We ran PET-OMat-S (machine-learned potential) on a Hg substitutional on Zn (Hg(Zn)) in monoclinic Zn2Al3 (C2/m) (1/14 substitution) and found that its substitution energy is 0.51 eV.
We ran PBE on a Br substitutional on O (Br(O)) in rutile-type iridium oxide (1/16 substitution) and found that its substitution energy is 4.21 eV.
We ran PBE on an As substitutional on Ge (As(Ge)) (next to 2 Si and 2 Sn) in orthorhombic ordered Sn0.125Si0.375Ge0.5 (Pmm2) (1/16 substitution) (remark: doubtful: it includes the strain energy of another functional's geometry) and found that its substitution energy is 0.37 eV.
We ran RPBE on a Ge substitutional on Si (Ge(Si)) (site 1 of 4) in monoclinic Ti3IrSi4 (Pm) (1/16 substitution) (remark: doubtful: it includes the strain energy of another functional's geometry) and found that its substitution energy is 0.55 eV.
We ran PBE on Al substituting for Si in GeSiN2O (Cm) (1 in 6) and found that its substitution energy is 1.58 eV.
We ran PBE on a Sc substitutional on Hf (Sc(Hf)) (site 2 of 3) in hexagonal Hf5Zr (P-6m2) (1/20 substitution) (remark: doubtful: it includes the strain energy of another functional's geometry) and found that its substitution energy is -0.23 eV.
When Sb substituting for Te (site 2 of 2) in Mo2SSe2Te (P3m1) (1 in 6) is calculated with r²SCAN+D3(BJ), the substitution energy is 0.91 eV.
We ran PBEsol on Fe substituting for Mo in HfZrWMo3 (R3m) (1 in 12) and found that its substitution energy is 0.18 eV.
When Y substituting for La in LaCu2 (P6/mmm) (1 in 12) is calculated with PBEsol, the substitution energy is -0.12 eV.
We ran PET-MAD-S 1.6 (machine-learned potential) on Sn substituting for In in InAlPSb (P3m1) (1 in 9) and found that its substitution energy is 0.58 eV.
When a Sb substitutional on Ge (Sb(Ge)) (next to 4 Ge) in rhombohedral ordered Sn0.25Ge0.75 (R3m) (biaxially strained by +0.5% in the (0001) plane ({111} in cubic notation), substituted fraction 1/21) is calculated with LDA, the substitution energy is 0.49 eV.
When Si substituting for N (next to 4 In and 2 Y) in YIn3N4 (Pm-3m) (1 in 16) is calculated with LDA, the substitution energy is 4.70 eV.
When a P substitutional on N (P(N)) (site 6 of 6) in trigonal In2Ga3AlN6 (P3m1) (1/24 substitution) is calculated with r²SCAN+D3(BJ) (remark: doubtful: it includes the strain energy of another functional's geometry), the substitution energy is 1.94 eV.
We ran LDA on a Sr substitutional on La (Sr(La)) in orthorhombic lanthanum scandate (Pnma) (1/8 substitution) (remark: doubtful: it includes the strain energy of another functional's geometry) and found that its substitution energy is 3.69 eV.
When a Hf substitutional on Zr (Hf(Zr)) in MgCu2-type ZrV2 (1/8 substitution) is calculated with PBEsol, the substitution energy is -0.04 eV.
When an In substitutional on Ti (In(Ti)) (site 2 of 2) in monoclinic titanium orthosilicate (P2) (1/6 substitution) is calculated with PBE, the substitution energy is 7.42 eV.
When a P substitutional on O (P(O)) in romarchite (tin monoxide) (1/16 substitution) is calculated with r²SCAN+rVV10, the substitution energy is 5.20 eV.
We ran PBE+D3(BJ) on Hg substituting for Al (next to 1 Al and 3 S) in Al2SeS (P-6m2) (1 in 16) and found that its substitution energy is 1.79 eV.
When a S substitutional on Se (S(Se)) (4-fold site) in hexagonal Ti3Se4 (P63/m) (1/16 substitution) is calculated with PET-OMat-S (machine-learned potential), the substitution energy is -0.35 eV.
We ran PBEsol on S substituting for N in CrMo3C2N2 (P-3m1) (1 in 8) (remark: doubtful) and found that its substitution energy is 1.90 eV.
We ran PET-OMat-S (machine-learned potential) on a Cd substitutional on Sb (Cd(Sb)) in tetragonal titanium diantimonide (I4/mcm) (1/16 substitution) and found that its substitution energy is 0.90 eV.
We ran PBEsol on a C substitutional on N (C(N)) in indium nitride (-1.5% (0001) epitaxial strain, dopant fraction 1/18) and found that its substitution energy is 3.26 eV.
When a Se substitutional on P (Se(P)) in trigonal Ga2NP (P3m1) (1/9 substitution) is calculated with PBEsol, the substitution energy is -0.06 eV.
When Cd substituting for In (site 1 of 2) in InGaAlN3 (P3m1) (1 in 6) is calculated with LDA (remark: doubtful: it includes the strain energy of another functional's geometry), the substitution energy is 1.79 eV.